DFT results

Zr3GeO8 (#65)
functional: PBE
hole conductivity effective mass (directional harmonic mean): 2.099 m_0
polycrystalline shear modulus in the Voigt-Reuss-Hill approximation: 97.23 GPa
E_VRH: 250.0 GPa
Poisson's ratio νH in the Hill approximation: 0.286
polycrystalline P-wave velocity: 7.778 km/s

rutile (titanium(IV) oxide), under uniaxial strain of -0.8% in the [001] direction
functional: r²SCAN
hole conductivity effective mass (directional harmonic mean): 2.906 m_0
energy difference ΔE with respect to the unstrained lattice: 0.853 meV per atom
uniaxial stress (tension positive): -3.318 GPa
measured: unstrained TiO2 (anatase, I41/amd): hole mass = 0.8 m_e